Computed values

r2SCAN molecular dynamics run on Si(100)-(2×1), with one H on each dimer atom, then modified (H replaced by Br: 0.8 per nm²), recoil ejection of Br from the surface, kick along the outward normal to the Br atom, which has 1 Br-Si bond to the surface and is outermost, 1.18 nm² cell at 0 K, one trajectory after a recoil of 4.922 eV finished: kinetic energy of the Br along the normal (at 16.19 fs) = 4.12 eV, kinetic energy of the Br along the normal (at 33.79 fs) = 3.00 eV, kinetic energy of the Br along the normal (at 53.59 fs) = 2.03 eV, kinetic energy of the Br along the normal (at 77.79 fs) = 1.25 eV, kinetic energy of the Br along the normal (at 110.79 fs) = 0.81 eV